First-principles data

SCAN predicts that Hg3TeSe2 [No. 36] (remark: doubtful: it includes the strain energy of another functional's geometry) has a ΔE_f of -0.17 eV per atom.
r2SCAN predicts that Rb5AgO2Te [No. 123] has a ΔE_f of -1.13 eV per atom.